Calculated properties

Formula & System & Method & Remark & Activation barrier from the adsorbed reactant [eV] \\
\hline
reaction Ru(Me-amd)2(CO)2* → Ru(CH3NC(CH3)NCH2)(Me-amd)(CO)2* + H* on Al-terminated RuAl(100) precovered with 22.3 Ru per nm² & 1.61 nm² cell, Me-amd: N,N'-dimethylacetamidinate & r2SCAN+rVV10//rev-vdW-DF2 & the same calculation in rev-vdW-DF2 missed its lab check on clean surfaces' barriers; may include the slab's own magnetism; an adsorbed state may be short-lived; the search may have missed a lower arrangement of the layer & 0.53 \\
the reaction Rh(EtCp)(chd)* → Rh(cyclo[CH2CHCHCHCHCH])(EtCp)* + H* on Rh(211) precovered with 7.3 CO per nm² & 1.78 nm² cell, chd: 1,3-cyclohexadiene & RPBE//rev-vdW-DF2 & the barrier may be far too high, as the path may not begin at the reactant's lowest pose; the barrier may be too low, as DFT didn't follow the whole path; the reactant is unbound in this method, so this means little & 2.19 \\
reaction Zr(CH3)2(Cp)* → Zr(CH3)(Cp)* + CH3* on Al-terminated D023-ZrAl3(110) & - & RPBE//rev-vdW-DF2 & - & 0.24 \\
reaction MoH2Cp2* → MoH2(cyclo[CCHCHCHCH])(Cp)* + H* on Mo(321) & - & optB88-vdW//rev-vdW-DF2 & the same calculation in rev-vdW-DF2 missed its lab check; an adsorbate's ring lies on the surface, and has nearly left its metal; it probably has a faster way to split & 0.57 \\